Q: What does DFT (PBEsol) give for a supported Ti_5 cluster on bare θ-TaN(0001), Ta-terminated (energetically preferred 3D or upright adsorption geometry)?
A: The shortest Ti-Ti distance in the cluster is 2.38 Å, the closest contact with a surface Ta atom is 2.50 Å, the total Bader charge of the cluster is 1.48 e, the cluster net spin magnetic moment from Hirshfeld analysis is 0.0 μB and the adhesion energy relative to the free cluster frozen in its supported geometry (positive = bound) is 14.86 eV.